Simulation summary

With DFT-r2SCAN, we obtain for CaCoPt2Si2 (space group Cmmm) a density of 9.71 g/cm³, an energy above competing phases of 17 meV/atom, a cohesive energy of 5.41 eV/atom and a states at Fermi level of 0.35 per eV per atom.